Computed values

compound, case, theory, remark, mean harmonic wavenumber weighted by IR intensity [1/cm]
clean Rh(111), "band of the bend of CH bonded to two C and Co (mixed with the skeletal bend at CH bonded to two C and Co; the 6th highest in wavenumber of 6 such; 5 modes per cell) at the reacting site after the step CoCp(CO)2 → Co(C5H5)(CO)* + CO*, 1.0 nm² per periodic cell", DFT-PBEsol, such values missed their lab check in r2SCAN+rVV10; the product may have lower forms, 816